Calculated properties

Within PW91, ZnMgSi2As4 (I-4) is found to have an electron effective mass m* of 0.10 m_0.

Within PBE, YGaN2 (P3m1) is found to have an electron effective mass m* of 0.15 m_0.